ωB97M-V//ωB97X-D3(BJ) run on gaseous Au(PF3), name: (trifluorophosphine)gold finished: Au 6s weight in the excess-electron MO of the relaxed anion = 72 %, P 3p weight in the excess-electron MO of the relaxed anion = 11 %, P 3s weight in the excess-electron MO of the relaxed anion = 7 %, F 2p weight in the excess-electron MO of the relaxed anion = 5 %, rms radius of the anion orbital holding the extra electron after geometry relaxation = 2.1 Å